Relaxed structures from a DFT study of a Si vacancy near the interface of nitrided SiO2 on the polar faces of 4H-SiC

They can include metastable forms and reference structures, such as a clean host or a free molecule. Learned potentials proposed many of the starting structures, and made any amorphous part.

A periodic cell (C83H3N13O62Si121, charge -4), relaxed in r2SCAN:
282
Lattice="11.0972 0 0 -0.4268 11.089 0 -0.4669 -0.38 26.8402" pbc="T T T"
C 7.969 0.7 0.558
C 0.412 7.783 0.589
C 2.09 2.09 0.742
C 3.347 7.305 0.733
N -0.021 0.231 0.778
C 10.093 2.99 0.819
C 6.298 6.464 0.808
N 8.016 8.668 0.755
N 5.002 1.389 0.947
C 1.206 5.01 0.879
N 5.329 9.595 0.891
N 2.431 10.269 0.947
N 7.084 3.605 0.985
N 4.187 4.288 0.989
N 9.228 5.841 1.003
Si 7.096 9.944 1.22
Si 1.529 0.35 1.348
Si 9.785 1.127 1.286
Si 5.056 7.871 1.308
Si 1.941 8.538 1.278
Si 6.686 1.893 1.352
Si 3.765 2.604 1.374
Si 0.758 3.311 1.422
Si 8.774 4.18 1.428
Si 5.828 4.768 1.442
Si 2.924 5.529 1.418
Si -0.158 6.298 1.431
Si 8.018 7.131 1.37
Si 4.091 10.758 1.372
C 9.67 1.141 3.229
C 4.995 7.788 3.231
C 1.98 8.508 3.221
C 7.117 10.039 3.203
C 1.576 0.386 3.277
C 6.703 1.864 3.261
C 3.711 2.601 3.286
C 0.735 3.331 3.306
C 8.818 4.098 3.314
C 5.849 4.832 3.323
C 2.871 5.573 3.304
C -0.132 6.303 3.314
C 7.975 7.063 3.295
C 4.128 10.75 3.278
C 10.11 9.259 3.438
Si 6.714 8.313 3.847
Si 3.687 9.015 3.846
Si 0.679 9.738 3.848
Si 8.849 10.471 3.811
Si 6.276 0.137 3.868
Si 3.266 0.873 3.892
Si 0.284 1.591 3.87
Si 8.41 2.353 3.877
Si 5.423 3.095 3.899
Si 2.44 3.837 3.902
Si 10.54 4.581 3.897
Si 7.557 5.353 3.911
Si 4.576 6.076 3.894
Si 1.568 6.81 3.874
Si 9.687 7.585 3.88
C 6.263 0.149 5.799
C 3.285 0.888 5.81
C 0.29 1.61 5.796
C 8.402 2.364 5.799
C 5.425 3.102 5.808
C 2.438 3.843 5.809
C 10.543 4.572 5.807
C 7.546 5.33 5.819
C 4.572 6.071 5.806
C 1.578 6.801 5.804
C 9.674 7.512 5.824
C 6.694 8.292 5.792
C 3.707 9.011 5.785
C 0.754 9.751 5.805
C 8.803 10.511 5.787
Si 10.11 9.266 6.33
Si 1.577 0.371 6.391
Si 9.674 1.114 6.386
Si 6.701 1.866 6.404
Si 3.719 2.608 6.401
Si 0.723 3.336 6.391
Si 8.826 4.093 6.39
Si 5.846 4.833 6.408
Si 2.862 5.577 6.398
Si -0.141 6.31 6.397
Si 7.979 7.055 6.409
Si 4.994 7.797 6.4
Si 2.002 8.527 6.41
Si 7.125 10.015 6.398
Si 4.133 10.738 6.397
C 1.578 0.378 8.3
C 9.684 1.119 8.294
C 6.7 1.871 8.321
C 3.726 2.613 8.305
C 0.73 3.347 8.304
C 8.824 4.098 8.291
C 5.841 4.831 8.324
C 2.872 5.57 8.305
C -0.134 6.313 8.304
C 7.971 7.052 8.332
C 4.985 7.785 8.323
C 2.003 8.514 8.339
C 10.112 9.268 8.301
C 7.116 10.002 8.323
C 4.132 10.734 8.325
Si -0.125 -0.103 8.918
Si 7.982 0.635 8.927
Si 4.991 1.373 8.931
Si 2.025 2.088 8.884
Si 10.089 2.847 8.864
Si 7.127 3.602 8.927
Si 4.138 4.336 8.939
Si 1.159 5.104 8.886
Si 9.263 5.816 8.922
Si 6.266 6.558 8.939
Si 3.282 7.287 8.949
Si 0.282 8.034 8.933
Si 8.412 8.783 8.925
Si 5.414 9.502 8.941
Si 2.421 10.242 8.944
C 10.082 2.847 10.732
C 7.982 0.641 10.845
C 4.988 1.374 10.847
C 2.04 2.079 10.764
C 7.133 3.606 10.843
C 1.162 5.113 10.767
C 9.267 5.809 10.848
C 8.41 8.787 10.845
C -0.115 -0.089 10.851
C 4.142 4.336 10.87
C 6.269 6.553 10.856
C 3.276 7.277 10.879
C 0.274 8.027 10.87
C 5.406 9.491 10.863
C 2.418 10.236 10.878
Si 0.728 3.343 11.157
Si 9.704 1.153 11.434
Si 6.696 1.88 11.439
Si 8.86 4.073 11.436
Si 7.986 7.057 11.434
Si 1.585 0.403 11.494
Si 3.699 2.607 11.461
Si 5.86 4.831 11.477
Si 2.841 5.549 11.489
Si -0.124 6.287 11.481
Si 4.98 7.759 11.493
Si 1.979 8.503 11.484
Si 10.113 9.289 11.47
Si 7.115 10.006 11.451
Si 4.133 10.733 11.461
C 0.73 3.335 12.89
C 9.72 1.179 13.349
C 6.679 1.891 13.323
C 7.994 7.066 13.315
C 3.684 2.619 13.387
C 8.896 4.058 13.374
C 5.9 4.839 13.409
C 2.822 5.511 13.445
C 4.964 7.73 13.434
C 1.963 8.496 13.387
C 10.109 9.322 13.399
C 7.107 10.017 13.354
C 4.131 10.72 13.366
C 1.587 0.426 13.509
C -0.132 6.261 13.457
Si 6.25 0.166 13.947
Si 0.353 1.844 13.911
Si 8.402 2.366 13.932
Si 2.21 3.745 13.901
Si -0.379 4.392 13.908
Si 7.658 5.339 13.93
Si 3.681 8.992 13.936
Si 8.802 10.562 13.95
Si 3.328 0.896 14.011
Si 5.418 3.134 13.993
Si 9.674 7.592 13.957
Si 6.696 8.272 13.978
Si 4.548 5.971 14.064
Si 1.564 6.743 14.083
Si 0.713 9.757 14.074
C 0.73 3.309 15.212
H 6.713 8.265 15.462
O 3.631 0.975 15.646
O 8.38 2.195 15.582
O 7.946 5.464 15.555
O 3.487 8.954 15.568
O 8.55 10.741 15.595
N 6.295 0.41 15.701
O 4.55 5.686 15.717
N 9.508 7.787 15.679
N 5.376 3.106 15.765
N 0.735 9.444 15.835
N 1.63 6.81 15.874
Si 7.916 0.755 16.2
Si 5.054 1.466 16.297
H 0.715 3.286 16.302
Si 2.13 8.452 16.299
Si 8.985 6.335 16.435
Si 5.014 4.496 16.74
O 10.352 5.457 16.722
Si -0.621 8.786 16.707
Si 0.61 6.271 17.183
O 6.13 5.168 17.723
O 0.027 7.695 17.738
O 7.91 0.859 17.781
O 3.924 3.929 17.849
O 8.223 6.791 17.758
O 2.588 8.447 17.831
O 9.759 9.696 17.841
O 4.905 1.51 17.916
Si 6.889 6.34 18.538
O 1.174 5.661 18.597
O 5.963 7.661 18.709
O 0.304 0.645 18.82
Si 4.008 2.585 18.77
O 2.522 1.99 18.986
Si 10.025 10.473 19.231
Si 7.629 0.387 19.294
O 6.048 10.327 19.339
Si 2.475 8.857 19.375
O 2.098 10.43 19.404
Si 1.729 0.741 19.597
O 9.021 -0.223 19.793
Si 5.553 8.824 19.77
O 7.469 5.777 19.923
Si 0.71 6.356 20.037
O 3.958 8.768 19.995
O 7.423 1.749 20.128
O 10.168 6.189 20.134
O 1.436 7.834 20.09
O 4.654 2.792 20.218
O -0.361 9.812 20.561
Si 8.821 5.514 20.789
O 8.939 3.883 20.899
O 1.395 0.873 21.183
O 6.239 8.418 21.156
O 1.278 5.614 21.348
Si 7.924 2.696 21.368
Si 5.14 2.584 21.756
O 6.55 3.38 21.902
Si 0.207 10.668 21.86
O 5.485 1.045 22.132
O 7.613 10.379 22.136
O 8.552 6.177 22.209
O 8.645 1.792 22.487
Si 6.614 9.176 22.532
O 3.972 3.053 22.731
O 10.506 0.024 22.775
O 1.274 9.899 22.788
Si 8.946 0.287 23.035
Si 1.303 5.733 22.978
O 5.309 9.798 23.228
Si 5.296 0.228 23.538
O 1.878 4.337 23.503
O 2.268 6.924 23.454
O 7.326 8.136 23.478
O -0.153 5.98 23.583
Si 7.773 6.598 23.559
O 6.487 5.636 23.72
O 3.723 0.224 23.792
Si 3.199 3.605 24.049
Si 2.059 10.352 24.165
O 4.601 7.245 24.453
O 8.562 -0.062 24.559
O 4.252 4.611 24.728
O 6.145 0.859 24.761
Si 5.313 5.829 24.824
O 8.746 6.58 24.807
Si 3.032 7.5 24.766
O 2.651 9.051 24.876
O 2.647 2.486 25.049
O 1.529 0.125 25.102
Si 10.206 5.969 25.056
O -0.038 2.138 25.228
O 8.297 2.293 25.318
O 9.937 4.4 25.363
Si 7.599 0.818 25.573
Si 1.421 1.623 25.747
Si 9.733 2.872 25.857
O -0.006 6.92 26.004
O 2.726 6.689 26.118
O 6.059 5.896 26.221
H 0.78 4.644 26.628

A periodic cell (C83H3N13O62Si121, charge -3, net moment 1 μB), relaxed in r2SCAN:
282
Lattice="11.0972 0 0 -0.4268 11.089 0 -0.4669 -0.38 26.8402" pbc="T T T"
C 0.434 7.73 0.547
C 7.975 0.7 0.552
C 2.088 2.101 0.739
C 3.311 7.298 0.727
N -0.018 0.214 0.774
C 10.1 2.991 0.819
C 6.288 6.458 0.799
N 8.036 8.662 0.752
N 5.003 1.387 0.944
C 1.208 5.029 0.886
N 5.33 9.588 0.883
N 2.432 10.279 0.943
N 7.084 3.603 0.985
N 4.185 4.288 0.989
N 9.219 5.838 1.003
Si 7.104 9.939 1.215
Si 9.788 1.118 1.284
Si 5.045 7.868 1.298
Si 1.979 8.585 1.298
Si 1.526 0.368 1.353
Si 6.69 1.888 1.353
Si 3.766 2.602 1.378
Si 0.759 3.313 1.429
Si 8.767 4.164 1.433
Si 5.827 4.764 1.447
Si 2.933 5.521 1.433
Si 7.997 7.131 1.38
Si 4.105 10.763 1.373
Si -0.196 6.238 1.457
C 9.675 1.134 3.224
C 4.993 7.78 3.221
C 1.981 8.503 3.216
C 7.12 10.032 3.195
C 1.58 0.384 3.275
C 6.706 1.858 3.258
C 3.714 2.597 3.285
C 0.738 3.329 3.307
C 8.82 4.093 3.314
C 5.85 4.826 3.323
C 2.875 5.567 3.308
C -0.13 6.295 3.315
C 7.974 7.056 3.295
C 4.13 10.745 3.273
C 10.118 9.246 3.399
Si 6.713 8.309 3.847
Si 3.695 9.011 3.85
Si 8.857 10.46 3.804
Si 6.281 0.132 3.869
Si 3.27 0.869 3.895
Si 0.286 1.587 3.874
Si 8.412 2.344 3.879
Si 5.426 3.088 3.903
Si 2.444 3.829 3.909
Si 10.54 4.569 3.91
Si 7.557 5.346 3.918
Si 4.58 6.071 3.9
Si 1.575 6.802 3.886
Si 9.685 7.585 3.885
Si 0.675 9.736 3.85
C 6.267 0.143 5.795
C 3.288 0.882 5.808
C 0.293 1.606 5.794
C 8.405 2.357 5.796
C 5.427 3.097 5.806
C 2.441 3.838 5.81
C 10.545 4.568 5.809
C 7.548 5.324 5.818
C 4.574 6.067 5.805
C 1.579 6.798 5.803
C 9.676 7.511 5.82
C 6.694 8.287 5.787
C 3.708 9.006 5.781
C 0.752 9.746 5.801
C 8.811 10.5 5.778
Si 10.112 9.261 6.347
Si 1.579 0.368 6.393
Si 9.677 1.106 6.386
Si 6.704 1.86 6.406
Si 3.722 2.603 6.405
Si 0.726 3.331 6.397
Si 8.827 4.086 6.394
Si 5.848 4.828 6.412
Si 2.866 5.571 6.402
Si -0.14 6.307 6.402
Si 7.979 7.051 6.411
Si 4.996 7.792 6.404
Si 2.003 8.524 6.413
Si 7.129 10.008 6.397
Si 4.136 10.733 6.4
C 1.58 0.373 8.297
C 9.686 1.113 8.29
C 6.702 1.866 8.319
C 3.728 2.608 8.304
C 0.732 3.342 8.303
C 8.825 4.093 8.29
C 5.843 4.826 8.322
C 2.874 5.566 8.303
C -0.132 6.309 8.302
C 7.973 7.048 8.329
C 4.987 7.781 8.321
C 2.005 8.511 8.336
C 10.115 9.264 8.302
C 7.119 9.997 8.319
C 4.135 10.729 8.322
Si -0.123 -0.106 8.92
Si 7.984 0.631 8.928
Si 4.993 1.369 8.932
Si 2.028 2.083 8.886
Si 10.09 2.842 8.865
Si 7.128 3.597 8.929
Si 4.14 4.332 8.941
Si 1.16 5.099 8.888
Si 9.264 5.811 8.924
Si 6.268 6.553 8.94
Si 0.285 8.029 8.937
Si 8.413 8.778 8.927
Si 5.417 9.498 8.941
Si 2.424 10.238 8.946
Si 3.284 7.283 8.951
C 10.084 2.842 10.729
C -0.113 -0.092 10.849
C 7.984 0.638 10.844
C 4.989 1.37 10.845
C 2.042 2.075 10.762
C 7.135 3.602 10.841
C 1.164 5.11 10.764
C 9.268 5.806 10.845
C 8.412 8.784 10.843
C 4.144 4.333 10.868
C 6.271 6.55 10.853
C 3.277 7.274 10.877
C 0.276 8.023 10.869
C 5.409 9.488 10.86
C 2.42 10.233 10.877
Si 0.729 3.34 11.155
Si 9.706 1.148 11.434
Si 6.697 1.877 11.44
Si 8.862 4.07 11.436
Si 7.987 7.054 11.435
Si 1.585 0.399 11.495
Si 3.702 2.604 11.461
Si 5.862 4.827 11.477
Si 2.843 5.545 11.489
Si -0.123 6.283 11.483
Si 4.983 7.756 11.494
Si 1.981 8.5 11.486
Si 10.115 9.286 11.472
Si 7.117 10.003 11.452
Si 4.136 10.73 11.461
C 0.732 3.333 12.887
C 9.723 1.176 13.347
C 6.682 1.888 13.321
C 7.996 7.063 13.313
C 3.687 2.616 13.385
C 8.898 4.056 13.371
C 5.902 4.837 13.407
C 2.824 5.508 13.443
C 4.966 7.728 13.431
C 1.966 8.492 13.385
C 10.111 9.318 13.397
C 7.109 10.013 13.352
C 4.133 10.718 13.365
C 1.589 0.422 13.508
C -0.13 6.258 13.456
Si 6.253 0.163 13.948
Si 0.355 1.843 13.907
Si 8.405 2.363 13.932
Si 2.211 3.741 13.899
Si -0.377 4.389 13.907
Si 7.66 5.337 13.93
Si 3.683 8.989 13.936
Si 8.803 10.558 13.95
Si 3.331 0.893 14.013
Si 5.421 3.132 13.993
Si 9.676 7.589 13.959
Si 6.697 8.269 13.978
Si 4.55 5.968 14.063
Si 1.565 6.739 14.085
Si 0.715 9.752 14.074
C 0.732 3.306 15.209
H 6.714 8.262 15.461
O 3.635 0.973 15.646
O 8.385 2.194 15.579
O 7.949 5.461 15.553
O 3.489 8.952 15.567
O 8.554 10.74 15.594
N 6.298 0.409 15.701
O 4.551 5.685 15.713
N 9.508 7.785 15.679
N 5.378 3.106 15.764
N 0.736 9.441 15.833
N 1.632 6.807 15.874
Si 7.92 0.755 16.199
Si 5.057 1.466 16.299
H 0.717 3.282 16.299
Si 2.132 8.449 16.299
Si 8.986 6.333 16.436
Si 5.015 4.497 16.739
O 10.354 5.455 16.719
Si -0.621 8.785 16.706
Si 0.611 6.269 17.183
O 6.13 5.172 17.722
O 0.028 7.694 17.736
O 7.914 0.863 17.78
O 3.923 3.932 17.845
O 8.224 6.789 17.758
O 2.59 8.44 17.83
O 9.762 9.697 17.839
O 4.908 1.514 17.917
Si 6.884 6.347 18.534
O 1.171 5.662 18.602
O 5.959 7.669 18.703
O 0.296 0.651 18.822
Si 4.006 2.588 18.765
O 2.519 1.993 18.976
Si 10.021 10.476 19.229
Si 7.626 0.389 19.29
O 6.039 10.335 19.332
Si 2.472 8.86 19.371
O 2.091 10.432 19.392
Si 1.726 0.745 19.588
O 9.014 -0.23 19.792
Si 5.547 8.832 19.761
O 7.457 5.794 19.928
Si 0.702 6.366 20.033
O 3.954 8.773 19.997
O 7.419 1.748 20.129
O 10.161 6.2 20.13
O 1.433 7.839 20.091
O 4.644 2.798 20.219
O -0.364 9.816 20.561
Si 8.815 5.518 20.777
O 8.934 3.889 20.883
O 1.404 0.876 21.177
O 6.237 8.432 21.151
Si 7.921 2.703 21.358
O 1.256 5.629 21.358
Si 5.136 2.596 21.752
O 6.548 3.386 21.899
Si 0.208 10.677 21.852
O 5.47 1.056 22.138
O 7.609 10.401 22.137
O 8.559 6.163 22.213
O 8.647 1.811 22.488
Si 6.614 9.194 22.521
O 3.975 3.078 22.735
O 10.511 0.039 22.771
O 1.271 9.907 22.79
Si 8.952 0.306 23.026
Si 1.312 5.748 22.979
O 5.312 9.805 23.233
Si 5.296 0.236 23.54
O 1.856 4.342 23.511
Si 7.753 6.606 23.534
O 2.31 6.917 23.45
O 7.334 8.15 23.463
O -0.126 6.039 23.626
O 6.454 5.664 23.702
O 3.726 0.224 23.815
Si 3.191 3.621 24.045
Si 2.051 10.36 24.164
O 8.577 -0.038 24.558
O 4.604 7.277 24.556
O 4.223 4.644 24.735
O 6.149 0.87 24.762
Si 5.309 5.838 24.835
O 8.713 6.569 24.801
Si 3.022 7.509 24.781
O 2.617 9.051 24.891
Si 10.173 5.985 25.048
O 1.524 0.134 25.107
O 2.649 2.499 25.051
O -0.035 2.157 25.226
O 8.297 2.317 25.323
O 9.966 4.425 25.396
Si 7.604 0.831 25.564
Si 1.424 1.635 25.738
Si 9.737 2.88 25.858
O -0.103 7.03 26.02
O 2.635 6.692 26.12
O 6.082 5.856 26.224
H 0.784 4.657 26.635

A periodic cell (C83H3N13O62Si121, charge -3, net moment 1 μB), relaxed in r2SCAN:
282
Lattice="11.0972 0 0 -0.4268 11.089 0 -0.4669 -0.38 26.8402" pbc="T T T"
C 7.966 0.618 0.569
C 2.043 2.04 0.746
C 3.089 7.339 0.746
C 10.11 2.836 0.815
C 1.195 4.941 0.821
C 6.202 6.438 0.776
N 8.055 8.615 0.761
N 5.321 9.562 0.89
N 5.005 1.379 0.951
N 7.051 3.555 0.979
N 4.143 4.268 0.976
N 9.123 5.71 0.974
N 2.495 10.345 0.994
N -0.425 10.926 1.077
Si -0.244 6.135 1.153
Si 7.084 9.874 1.22
Si 9.746 1.002 1.345
Si 7.937 7.064 1.345
Si 4.918 7.861 1.284
Si 6.678 1.856 1.367
Si 3.75 2.582 1.383
Si 0.753 3.26 1.431
Si 8.723 4.066 1.431
Si 5.788 4.737 1.437
Si 2.876 5.521 1.417
Si 4.141 10.765 1.401
Si 1.625 0.331 1.503
Si 1.72 8.824 1.511
C -0.061 9.661 1.822
C -0.104 6.355 3.106
C 9.698 1.132 3.24
C 7.993 7.051 3.25
C 4.994 7.779 3.209
C 10.249 9.332 3.157
C 7.149 10.019 3.187
C 6.727 1.851 3.264
C 3.737 2.612 3.283
C 0.746 3.348 3.293
C 8.83 4.072 3.296
C 5.859 4.828 3.307
C 2.873 5.575 3.287
C 2.034 8.554 3.339
C 4.171 10.757 3.299
C 1.644 0.472 3.375
Si 10.552 4.61 3.836
Si 9.726 7.593 3.762
Si 6.723 8.295 3.829
Si 8.876 10.475 3.8
Si 6.314 0.13 3.887
Si 0.316 1.629 3.918
Si 8.423 2.344 3.895
Si 5.448 3.097 3.906
Si 2.459 3.843 3.908
Si 7.573 5.341 3.898
Si 4.583 6.073 3.892
Si 1.59 6.827 3.853
Si 3.741 9.027 3.894
Si 0.778 9.819 3.917
Si 3.335 0.907 3.951
C 10.565 4.607 5.749
C 9.722 7.565 5.716
C 8.866 10.478 5.738
C 6.306 0.145 5.799
C 3.328 0.895 5.839
C 0.311 1.629 5.807
C 8.432 2.358 5.792
C 5.453 3.103 5.801
C 2.462 3.845 5.798
C 7.573 5.334 5.791
C 4.59 6.071 5.791
C 1.593 6.803 5.772
C 6.714 8.284 5.759
C 3.744 9.018 5.804
C 0.764 9.769 5.826
Si 1.606 0.394 6.423
Si 9.706 1.11 6.391
Si 6.729 1.867 6.418
Si 3.749 2.62 6.426
Si 0.743 3.363 6.39
Si 8.855 4.1 6.38
Si 5.87 4.838 6.41
Si 2.882 5.578 6.4
Si -0.116 6.332 6.373
Si 8.013 7.066 6.373
Si 5.02 7.792 6.412
Si 2.028 8.528 6.415
Si 10.15 9.271 6.39
Si 7.159 9.997 6.389
Si 4.173 10.741 6.431
C 1.603 0.387 8.305
C 9.704 1.111 8.28
C 6.723 1.874 8.312
C 3.749 2.623 8.307
C 0.747 3.359 8.28
C 8.851 4.101 8.268
C 5.867 4.835 8.308
C 2.891 5.577 8.293
C -0.118 6.324 8.271
C 8.008 7.056 8.292
C 5.016 7.785 8.312
C 2.026 8.517 8.323
C 10.136 9.268 8.302
C 7.149 9.999 8.296
C 4.162 10.738 8.33
Si -0.1 -0.097 8.938
Si 8.001 0.633 8.931
Si 5.014 1.38 8.946
Si 2.045 2.103 8.898
Si 10.113 2.849 8.865
Si 7.151 3.605 8.927
Si 1.175 5.108 8.889
Si 9.288 5.817 8.919
Si 6.298 6.559 8.933
Si 0.31 8.034 8.943
Si 8.434 8.78 8.931
Si 5.443 9.503 8.947
Si 4.161 4.345 8.95
Si 3.308 7.292 8.954
Si 2.447 10.243 8.958
C 10.106 2.848 10.722
C -0.094 -0.085 10.85
C 7.999 0.637 10.828
C 5.008 1.378 10.841
C 2.053 2.09 10.762
C 7.154 3.608 10.829
C 1.177 5.113 10.763
C 9.288 5.811 10.833
C 6.295 6.556 10.84
C 8.431 8.787 10.835
C 4.162 4.341 10.864
C 3.298 7.28 10.863
C 0.296 8.029 10.859
C 5.431 9.493 10.853
C 2.437 10.233 10.868
Si 0.744 3.344 11.191
Si 9.717 1.159 11.442
Si 6.717 1.88 11.44
Si 8.883 4.069 11.443
Si 8.009 7.056 11.436
Si 1.617 0.412 11.515
Si 3.71 2.606 11.475
Si 5.88 4.831 11.475
Si 2.855 5.554 11.498
Si -0.102 6.286 11.492
Si 5 7.761 11.491
Si 2.001 8.502 11.49
Si 10.136 9.291 11.477
Si 7.135 10.008 11.453
Si 4.149 10.735 11.466
C 0.744 3.319 12.923
C 9.723 1.18 13.333
C 6.69 1.888 13.315
C 8.012 7.063 13.309
C 7.127 10.014 13.347
C 3.698 2.617 13.382
C 8.911 4.058 13.368
C 5.915 4.835 13.401
C 2.836 5.515 13.431
C -0.117 6.26 13.449
C 4.983 7.725 13.422
C 1.978 8.492 13.389
C 10.126 9.319 13.399
C 4.152 10.709 13.363
C 1.611 0.423 13.493
Si 6.264 0.161 13.943
Si 8.415 2.362 13.915
Si 2.231 3.745 13.938
Si -0.363 4.387 13.928
Si 7.673 5.334 13.928
Si 3.697 8.985 13.936
Si 3.343 0.892 13.989
Si 0.359 1.814 13.978
Si 5.425 3.128 13.988
Si 9.693 7.587 13.956
Si 6.712 8.27 13.97
Si 8.822 10.568 13.952
Si 4.559 5.967 14.055
Si 1.576 6.733 14.082
Si 0.73 9.764 14.079
C 0.751 3.317 15.245
H 6.727 8.262 15.454
O 3.638 0.962 15.633
O 8.385 2.198 15.568
O 7.946 5.462 15.554
O 3.504 8.924 15.57
O 8.549 10.739 15.594
N 6.303 0.407 15.696
O 4.565 5.688 15.71
N 9.522 7.775 15.681
N 5.381 3.099 15.761
N 0.755 9.43 15.839
N 1.628 6.788 15.887
Si 7.923 0.763 16.189
Si 5.054 1.458 16.284
H 0.737 3.304 16.337
Si 2.144 8.427 16.299
Si 8.983 6.33 16.441
Si 5.005 4.487 16.727
Si -0.607 8.779 16.701
O 10.34 5.454 16.767
Si 0.607 6.261 17.205
O 6.117 5.152 17.725
O 7.908 0.875 17.775
O 3.914 3.923 17.843
O 8.201 6.789 17.758
O 0.035 7.698 17.751
O 2.598 8.409 17.837
O 9.755 9.691 17.826
O 4.897 1.503 17.91
Si 6.856 6.344 18.518
O 1.138 5.662 18.651
O 5.917 7.66 18.675
O 0.261 0.655 18.835
Si 3.99 2.573 18.75
O 2.503 1.977 18.969
Si 9.993 10.468 19.214
Si 7.602 0.377 19.269
O 6.011 10.326 19.311
Si 2.452 8.844 19.369
O 2.053 10.412 19.375
Si 1.704 0.733 19.575
Si 5.519 8.823 19.733
O 8.982 -0.254 19.784
O 7.404 5.81 19.938
O 3.931 8.777 20.012
O 7.383 1.717 20.142
O 10.089 6.219 20.112
Si 0.636 6.384 20.06
O 1.417 7.833 20.117
O 4.61 2.771 20.222
O -0.399 9.801 20.553
Si 8.766 5.505 20.761
O 8.887 3.872 20.858
O 6.234 8.414 21.113
O 1.394 0.853 21.174
Si 7.883 2.687 21.354
O 1.074 5.683 21.457
Si 5.096 2.585 21.754
Si 0.177 10.662 21.832
O 6.511 3.371 21.906
O 7.562 10.401 22.133
O 5.442 1.051 22.165
O 8.54 6.09 22.237
O 8.607 1.806 22.504
Si 6.589 9.169 22.486
O 3.93 3.076 22.737
O 10.48 0.035 22.755
O 1.22 9.882 22.789
Si 8.922 0.291 23.014
Si 1.224 5.767 23.07
O 5.265 9.755 23.191
O 7.33 8.132 23.428
Si 5.255 0.182 23.528
O 1.77 4.324 23.519
Si 7.691 6.571 23.516
O 2.305 6.891 23.47
O 6.336 5.697 23.663
O 3.683 0.199 23.801
O -0.114 6.116 23.895
Si 3.12 3.616 24.03
Si 2.01 10.335 24.149
O 8.571 -0.094 24.553
O 4.127 4.657 24.737
O 4.528 7.281 24.719
O 6.106 0.749 24.791
Si 5.237 5.828 24.843
O 8.592 6.479 24.821
Si 2.934 7.499 24.833
O 2.567 9.048 24.903
O 2.598 2.483 25.047
O 1.496 0.088 25.126
O -0.082 2.04 25.233
Si 10.019 5.874 25.191
O 9.843 4.277 25.338
O 8.225 2.221 25.354
Si 7.564 0.728 25.564
Si 1.407 1.59 25.735
Si 9.683 2.756 25.844
O 2.401 6.734 26.148
O 6.042 5.781 26.217
O -0.549 6.597 26.545
H 0.849 4.504 26.575
